MoZrN2 (P-6m2, No. 187), neutral molybdenum interstitial, 32-atom supercell, referenced to the pure elements by r²SCAN -> formation energy 4.12 eV
B2 MoW (Pm-3m, No. 221), neutral vacancy on the tungsten sublattice, in the molybdenum-rich limit, using a cell of 32 atoms by r2SCAN+SOC -> formation energy 3.37 eV
CuAsO2, neutral vacancy on the copper sublattice in a sheet, 32-atom supercell, referenced to the pure elements by GGA-PBEsol -> formation energy 0.25 eV
SnPt5Sb (P4/mmm, No. 123), neutral vacancy on the platinum sublattice (10-fold site), 28-atom supercell, referenced to the pure elements by r²SCAN -> formation energy 0.67 eV
CuF3 (P6322, No. 182), neutral vacancy on the copper sublattice, in the copper-rich limit, using a cell of 24 atoms by MACE-MPA-0 (machine-learned potential) -> formation energy 6.59 eV
TaW6Mo (P4/mmm), neutral W-on-Mo antisite, 32-atom cell, from the pure elements by PET-OMat-S (machine-learned potential) -> formation energy 0.03 eV
Hf2GeSb (P63/mmc, No. 194), neutral germanium on the hafnium site, 32-atom supercell, referenced to the pure elements by GGA-PBEsol (remark: doubtful) -> formation energy 3.02 eV
Ir2Mo5Ti (P-4m2, No. 115), neutral vacancy on the titanium sublattice, 32-atom supercell, referenced to the pure elements by GGA-PBEsol -> formation energy 3.52 eV